Computed values

[optB86b-vdW] SnHSI (space group C2/m): ΔHf = -0.4 eV per atom